First-principles data

We ran DFT-PBEsol on a HfAu2Zn(110) slab (Fm-3m) (6.9 Å film) and found that its density of electronic states g(E) within roughly 0.2 eV on either side of the Fermi level is 0.648 states/eV per atom.
When a freestanding sheet of In2Ga2S3Se (Cm) (1 layer) is calculated with rev-vdW-DF2 (remark: doubtful), the CBM depth below vacuum is 4.67 eV.
We ran DFT-r2SCAN on a neutral Ru vacancy (site 1 of 2) in Ti5Ru4Pd (P4/mmm) (40-atom cell) and found that its density of electronic states g(E) within roughly 0.4 eV on either side of the Fermi level is 0.650 states/eV per atom.
When Ga replacing Al (GaAl) in CaCu2AlS4 (I-42m) (1 in 4) is calculated with r²SCAN+D3(BJ)-ATM, the density of electronic states g(E) within roughly 0.4 eV on either side of the Fermi level is 0.340 states/eV per atom.
When a neutral missing F atom (VF) in LiTl2GaF6 (P-3m1) (30-atom cell) is calculated with DFT-HSE06, the calculated largest Eg near the Fermi energy is 3.374 eV, the calculated E_LUMO − E_HOMO is 1.426 eV, the net magnetic moment of the simulation cell (spin only) is 1 μ_B and the largest local magnetic moment (spin contribution) is 0.118 μ_B.
We ran BEEF-vdW on an Ag2PbMnCl6(11-20) slab (R-3) (13.3 Å film) and found that its net magnetic moment μ is 0.50 μB per atom.
When Ba4Se2IBr (P2/m) is calculated with r²SCAN+D3(BJ)-ATM, the density of electronic states g(E) within roughly 0.4 eV on either side of the Fermi level is 0.433 states/eV per atom.
When a Be2SnSiP4(100) slab (I-4) (13.1 Å film) is calculated with r²SCAN+rVV10, the CBM depth below vacuum is 5.10 eV.